Computed values

Within r²SCAN+rVV10, the reaction O-H* + RuCpEt(CO)2 → O-Ru(C5H5)(CO)2* + C2H6 (RuCpEt(CO)2 = dicarbonyl(cyclopentadienyl)(ethyl)ruthenium) at a full inhibitor layer of acetic acid (bound by AcOH + OH* → C2H3O2* + H2O; 0.7 per nm²) on methylated amorphous SiO2 (a model of SiOCH), with 2.8 Si-CH3 and 1.4 OH per nm² (1.45 nm² cell) (remark: not checked against measurements; one patch of a glass that a learned potential made; the slab may have a lower form) is found to have a transition-state energy (relative to the separated reactants) of 1.73 eV, an activation barrier (from the adsorbed state) of 2.33 eV, a shift of the transition-state energy by the inhibitor (inhibited less uninhibited surface, each at its best site) of 0.90 eV, a reaction energy (from the separated reactants to the adsorbed products) of -0.11 eV and a reaction energy (from the separated reactants to the separated products) of 0.15 eV.